4H-carborundum, neutral point defect V_{C} (site 2 of 2), periodic cell with 72 atoms by r2SCAN -> net spin magnetisation per cell 2 μB, largest atomic spin magnetic moment 0.100 μB
BrCl₄Na₅ in R3̄m, rhombohedral, neutral point defect V_{Cl} (site 1 of 2), periodic cell with 30 atoms by optB88-vdW -> net spin magnetisation per cell 1.001 μB, largest atomic spin magnetic moment 0.017 μB
quartz (silicon(IV) oxide) in P3₁21, trigonal, point defect B_{Si}, site fraction 1/9 by r2SCAN -> net spin magnetisation per cell 1 μB, largest atomic spin magnetic moment 0.260 μB
AlAs₆Ga₅ in R3, rhombohedral, neutral point defect As_{Al}, periodic cell with 48 atoms by LDA (remark: doubtful) -> net spin magnetisation per cell 0.000 μB
O₈Si₂TaY in I4̄m2, tetragonal, neutral point defect Ta_{Si} (site 2 of 2), periodic cell with 36 atoms by RPBE -> net spin magnetisation per cell 1 μB, largest atomic spin magnetic moment 0.248 μB
AlN₂Sc in Pmn2₁, orthorhombic, neutral point defect V_{N} (next to 3 Al and 1 Sc), periodic cell with 32 atoms by PBE -> net spin magnetisation per cell 0.942 μB, largest atomic spin magnetic moment 0.099 μB
Hf3TiS4Se4 in P3m1, neutral Se vacancy (site 1 of 4), 48-atom cell by PBE+D3(BJ) (remark: doubtful: the moment doesn't fit the electron count, so bands are partly filled on this k-mesh) -> net spin magnetisation per cell 1.223 μB, largest atomic spin magnetic moment 0.105 μB
baddeleyite (zirconium(IV) oxide), point defect N_{O} (4-fold site), site fraction 1/16 by PBEsol -> net spin magnetisation per cell 1 μB, largest atomic spin magnetic moment 0.618 μB
Mo₂S₂SeTe in P3m1, trigonal, neutral point defect V_{Se}, periodic cell with 24 atoms by LDA -> net spin magnetisation per cell 0.001 μB, largest atomic spin magnetic moment 0.000 μB
manganous chloride (MnCl₂) in Ccce, orthorhombic, neutral point defect V_{Mn}, periodic cell with 24 atoms by PBE+D3(BJ) -> net spin magnetisation per cell 3 μB, largest atomic spin magnetic moment 4.189 μB
Al₃As₃In₂P₂ in Cm, monoclinic, neutral point defect Al_{As} (next to 3 Al and 1 In), periodic cell with 30 atoms by LDA (remark: doubtful: the moment doesn't fit the electron count, so bands are partly filled on this k-mesh) -> net spin magnetisation per cell 1.045 μB, largest atomic spin magnetic moment 0.076 μB
MgO₂Zn in Cmmm, orthorhombic, neutral point defect V_{Zn}, periodic cell with 32 atoms by PBEsol -> net spin magnetisation per cell 2 μB, largest atomic spin magnetic moment 0.297 μB